formula	symmetry	system	method	remark	smallest-magnitude principal value of the ³³S hyperfine tensor [MHz]	intermediate-magnitude principal value of the ³³S hyperfine tensor [MHz]	largest-magnitude principal component of A(³³S) [MHz]
diamond cubic Si	Fd3̄m, #227	nearest-neighbor S_Si–Sb_Si pair, charge 0, spin 1/2, about C3v symmetry, nucleus: S with 3 Si at 2.31 Å, part of the defect, 2.31 Å from the atom with the most spin	HSE06	the cell is far too small for this state; the isotropic part lacks core polarization	136	136	144